Crystal & Space group & Case & Theory & Remark & Result & measured \\
\hline
CsLiTe & P4/nmm & - & PET-OMAD-S (machine-learned potential) & - & elastic constant C$_{44}$ 4.30 GPa; Poisson's ratio from the Hill-averaged bulk and shear moduli 0.288; polycrystalline longitudinal elastic wave velocity v$_l$ 2.461 km s⁻¹; transverse acoustic velocity v$_T$ in polycrystalline form 1.343 km s⁻¹; θ$_D$^el 137.9 K & - \\
rock-salt zirconium monosulfide & - & - & HSE06 & - & calculated band-gap energy 0.00 eV & band gap = 0 eV (NaCl type, a metal, no gap) \\
HgMg$_3$Te$_3$Se & R3m & - & PBEsol & doubtful & mean high-frequency relative permittivity 7.076; mean long-wavelength refractive index 2.660 & - \\
Ba2CdO3 & C2/c & - & DD-RSH-CAM & - & calculated smallest direct gap 4.606 eV & - \\
ZrTaTi$_2$Si$_4$ & Pm & - & HISS & - & calculated band-gap energy 0.00 eV & - \\
MnTe & Cmc21 & - & r²SCANh & - & largest atomic spin magnetic moment 4.581 Bohr magnetons & MnTe (NiAs type, P63/mmc): ordered moment = 5 μB (for Mn) \\
MnRuNiAl & F-43m & +0.75% uniaxial strain along [001] & SevenNet-0 (machine-learned potential) & - & lowest ω$_{opt}$(Γ) (< 0 if imaginary) 126.9 1/cm & - \\
CaLaIr & P3m1 & - & LDA+SOC & doubtful: it includes the strain energy of another functional's geometry & formation energy per atom -0.33 eV atom⁻¹ & - \\
NbPtAg4 & F-43m & on the lattice of NbPtCu4 & HSE06 & - & lowest ω$_{opt}$(Γ) (< 0 if imaginary) -73.53 1/cm & - \\
BSiPN$_4$ & R3 & - & r²SCAN+D4 & - & m$_e$* 1.57 m₀ & - \\
Pd$_4$Zn$_2$InSn & P4/mmm & - & PET-OMAD-S (machine-learned potential) & - & bulk modulus B 139 GPa & - \\
K$_2$NaNbO$_4$ & I-4 & - & HSE06 & - & calculated band-gap energy 5.51 eV & - \\
LaY$_3$Pd$_4$O$_{10}$ & Pm & - & r2SCAN & - & calculated smallest direct gap 1.625 eV & - \\
In4AlSb5 & I-4 & - & r²SCAN0 & - & mean atomic volume 33.2 Å3/atom & - \\
Cd$_2$HgZnTe$_4$ & Pmm2 & - & PET-OMAD-S (machine-learned potential) & - & shear modulus (VRH average) 14.80 GPa; modulus of elasticity (Hill average) 39.75 GPa; Poisson's ratio from the Hill-averaged bulk and shear moduli 0.343; polycrystalline longitudinal elastic wave velocity v$_l$ 3.118 km s⁻¹; transverse acoustic velocity v$_T$ in polycrystalline form 1.525 km s⁻¹; θ$_D$^el 159.6 K & - \\
Sc2HfAlC & P4/mmm & - & HSE12s & - & electronic DOS in a window of about ±0.2 eV centered on the Fermi energy 0.327 states/eV per atom & - \\
Li2MgBr2Cl2 & Cmmm & - & r²SCAN+D3(BJ)-ATM & - & mean atomic volume 21.0 Å3/atom & - \\
Cd$_5$Se$_3$Te$_2$ & Imm2 & on the lattice of Hg5Se3Te2 & Stillinger-Weber (force field) & - & lowest ω$_{opt}$(Γ) (< 0 if imaginary) 51.78 1/cm & - \\
AlN & F-43m & +2% biaxial strain in the (001) plane, other dimensions held & HSE03 & - & calculated band-gap energy 4.18 eV & unstrained AlN (zinc blende, F-43m): band gap = 5.34 eV (indirect) \\
YNbO$_4$ (yttrium orthoniobate) & P2/c & at 7.5 GPa & r²SCAN+D3(BJ) & - & calculated band-gap energy 3.95 eV & YNbO4 (C2/c) at ambient pressure: optical gap = 4.4 eV (luminescence excitation spectrum) \\
In$_2$SbGaAlAs$_5$ & Cm & +4.5% uniaxial strain along [001], other dimensions held & r2SCAN & - & lowest ω$_{opt}$(Γ) (< 0 if imaginary) 43.83 1/cm & - \\
Ca3CoC4 & C2/m & - & PBEsol & - & lowest ω$_{opt}$(Γ) (< 0 if imaginary) 79.62 1/cm & - \\
Cs$_2$CaBrClI$_2$ & Immm & - & PET-OMat-S (machine-learned potential) & - & transverse acoustic velocity v$_T$ in polycrystalline form 1.275 km s⁻¹; θ$_D$^el 119.5 K & - \\
Sc$_3$Ni$_2$Cd & P4/mmm & - & HSE06 & - & formation energy per atom -0.45 eV atom⁻¹ & - \\
SrNi2F6 & P-31m & - & PBEsol & doubtful & m$_e$* 5.27 m₀ & - \\
IrCu$_3$ & I4/mmm & - & r2SCAN & - & crystal density 12.95 g/cm3; mean nearest-neighbour (NN) spacing 2.581 Å; lattice constant a 3.686 Å; cell parameter along the c axis 7.229 Å; average distance from the Cu site to its 12 nearest neighbors 2.590 Å & - \\
Sc$_6$Bi$_2$SbS$_3$ & C2/m & -1.6% uniaxial strain along [010] & MACE-MPA-0 (machine-learned potential) & - & ΔE vs. the undeformed cell 1.292 meV/atom; σ (uniaxial, tension positive) -1.188 GPa & - \\
Hf$_2$SnS$_6$ & P-3m1 & at 1.5 GPa & HSE06+D3 & - & ΔV/V -5.446 % & - \\
SnO$_2$ (stannic oxide) & C2/m & - & PBEsol & without LO-TO splitting & highest-frequency Γ mode without LO–TO splitting 730 1/cm & SnO2 (rutile, P42/mnm): highest zone-centre phonon = 782 cm⁻¹ (single crystal, B2g, Raman active) \\
CuSi$_2$P$_3$ & Imm2 & -1% biaxial strain in the (100) plane & r2SCAN & - & maximum first-shell bond length around copper 2.249 Å; ε$_⊥$ (normal to the (100) plane) 0.655 % & - \\
CdMg$_2$S$_3$ & I-4m2 & - & PET-OMAD-S (machine-learned potential) & - & mean atomic volume 23.2 Å3/atom & - \\
La$_2$Co$_2$GeSi & P4mm & - & PBEsol & - & mean atomic volume 19.4 Å3/atom & - \\